Simulation summary

cubic Co3Mn in Pm-3m, no. 221, (001) biaxial strain, ε = +0.5% by MACE-MPA-0 (machine-learned potential) → V/N 11.3 Å³/atom